First-principles data

- zincblende CSi, Zn_Si defect: DD-RSH-CAM distance between Zn and its nearest neighbor C in the -2 charge state 2.05 Å, off-centre displacement of the Zn atom at charge -2 0.00 Å
- Al(C2H5)3 adsorbed on a NiAl(110) surface terminated by aluminum and nickel and already carrying 1.8 cyclopentadienyl ligands per square nanometer, 1.64 nm² cell: optB88-vdW//rev-vdW-DF2 (remark: the same calculation in rev-vdW-DF2 missed its lab check on clean surfaces) ΔE_ads (negative for stable adsorption) -1.34 eV
- diamond cubic Si (Fd-3m), Al on Si's site next to As on Si's site, charge 0, atom: Al with 3 Si at 2.41 Å and 1 As at 2.48 Å, part of the defect: PBEsol ΔSCF on r2SCAN geometries (remark: such values missed their lab check, which had only other elements; one k-point can split like atoms by about 0.3 eV) Al 2p core-level binding energy shift relative to substitutional Al on the Si site in charge state -1 0.75 eV
- gaseous LiCp, name: (cyclopentadienyl)lithium: binary-encounter-Bethe (BEB) theory on Hartree-Fock orbitals with an ωB97M-V threshold (remark: not checked against measurements) electron collisional ionisation rate coefficient in a Maxwellian plasma with kT_e = 2 eV 9.9e-16 m³/s, electron collisional ionisation rate coefficient in a Maxwellian plasma with kT_e = 3 eV 5.4e-15 m³/s, electron collisional ionisation rate coefficient in a Maxwellian plasma with kT_e = 5 eV 2.6e-14 m³/s, electron collisional ionisation rate coefficient in a Maxwellian plasma with kT_e = 10 eV 1.1e-13 m³/s